Computed values

Within r2SCAN+rVV10, the band of the torsion of NH2 bonded to Hf (mixed with the bend of OH bonded to Hf and Si; one mode per cell) at the reacting site after the step O-HfBr3* + NH3 → O-HfBr2(NH2)* + HBr (earlier: HfBr4 binds at O-H and loses Br as HBr) on SiO₂(101) (α-cristobalite, 4.9 single silanols/nm²) (simulation cell of 1.6 nm²) (remark: the product may have lower forms; less sure, as it couples to atoms that were held) is found to have a proportion of the band due to the named motion of 51 %.
Within r2SCAN+rVV10, the band of the symmetric Mo-F stretch of F bonded to Mo (one mode per cell) at the reacting site after the step O-H* + O-MoF5* → (O)2MoF4* + HF (earlier: MoF6 binds at O-H and loses F as HF) on hydroxylated α-Al₂O₃(0001) with a bridging OH density of 15.3 nm⁻² (simulation cell of 1.4 nm²) (remark: the product may have lower forms; less sure, as it couples to atoms that were held) is found to have a proportion of the band due to the named motion of 61 %.
The band of the rock of CH3 bonded to three Mo (mixed with the symmetric Mo-C stretch of CH3 bonded to three Mo; the lower in wavenumber of 2 such; one mode per cell) at the reacting site after the step GaMe3 → GaMe2* + Me* on bare (110)-oriented Mo (simulation cell of 1.1 nm²) was studied in r2SCAN+rVV10 (remark: the product may have lower forms), where its proportion of the band due to the named motion equals 64 %.
The band of the wag of CH2 bonded to C and N (mixed with the umbrella of CH3 bonded to C; 2 modes per cell) at the reacting site before the step O-H* + O-SiH2(NEt2)* → (O)2SiH2* + HNEt2 (earlier: SiH2(NEt2)2 binds at O-H and loses NEt2 as HNEt2) on amorphous InGaZnO4 with 6.9 OH per nm² (1.2 nm² cell) was studied in r2SCAN+rVV10 (remark: one small patch, and a learned potential made the glass), where its proportion of the band due to the named motion equals 63 %.
Within r2SCAN+rVV10, the band of the wag of NH2 bonded to Hf and Si (mixed with the skeletal bend at Si bonded to four N; the lower in wavenumber of 2 such; one mode per cell) at the reacting site after the step N-HfCl(NH2)2* + NH3 → N-Hf(NH2)3* + HCl (earlier: HfCl4 binds at N-H and loses Cl as HCl, then NH3 replaces the grafted group's Cl with NH2, releasing HCl (twice)) on β-Si3N4(0001) with 6.0 NH2 and 6.0 NH per nm² (1.5 nm² cell) (remark: the product may have lower forms; less sure, as it couples to atoms that were held) is found to have a proportion of the band due to the named motion of 38 %.
Within r2SCAN+rVV10, the band of the Hf-Cl stretch of Cl bonded to Hf (the lower in wavenumber of 2 such; one mode per cell) at the reacting site after the step N-H* + HfCl4 → N-HfCl3* + HCl on dimerized Si(100)-(2×1) slab with one Si–NH₂ and one Si–H bond per dimer (all Si–NH₂ on the same side of the row) (simulation cell of 1.2 nm²) (remark: the product may have lower forms; less sure, as it couples to atoms that were held) is found to have a proportion of the band due to the named motion of 70 %.
The band of the antisymmetric deformation of CH3 bonded to N (mixed with the umbrella of CH3 bonded to N; the lower in wavenumber of 2 such; 4 modes per cell) at the reacting site after the step Ta(NMe2)5 → Ta(NMe2)4* + NMe2* on bare Ru(0001) (1.0 nm² cell) was studied in r2SCAN+rVV10 (remark: the product may have lower forms), where its proportion of the band due to the named motion equals 68 %.
The band of the bend of OH bonded to three La (one mode per cell) at the reacting site after the step O-H* + SiMe3(NMe2) → O-SiMe3* + HNMe2 on La₂O₃(0001) (hexagonal, hydroxylated, 10.0 OH/nm²) (simulation cell of 1.2 nm²) was studied in r2SCAN+rVV10 (remark: one of several forms of this termination; the product may have lower forms), where its proportion of the band due to the named motion equals 79 %.